Calculated properties

| Formula | Case | Theory | Remark | Result |
|---|---|---|---|---|
| Hf₀.₅Zr₀.₅O₂:(Sc,Mo) in the polar Pca2₁ phase, on 12.5% and 6.25% of cation sites respectively | fully relaxed Hf₁₃Zr₁₃Sc₄Mo₂O₆₄ supercell, one special quasi-random structure | r²SCAN | - | mean static permittivity (at fixed strain) 25.5; static permittivity along the long axis a (at fixed strain) 20.6; static permittivity along b (at fixed strain) 27.9; static permittivity along the polar axis c (at fixed strain) 28.1 |
| tetragonal (P42/nmc) Hf0.25Zr0.75O2 with Ga on 6.25% of the cation sites and compensating vacancies on 1.56% of the O sites | stress-free, one quasi-random Zr23Hf7Ga2O63 cell | r²SCAN | the same calculation in r2SCAN+rVV10 missed its lab check | mean static permittivity (at fixed strain) 58.4; lowest principal static permittivity (at fixed strain) 18.7; middle principal static permittivity (at fixed strain) 61.1; highest principal static permittivity (at fixed strain) 95.3 |